Na3Cl (P4/mmm)
functional: r2SCAN+rVV10
colour CIELAB (L*): 89
colour CIELAB (a*): -4
colour CIELAB (b*): 1
colour CIELAB (C*): 4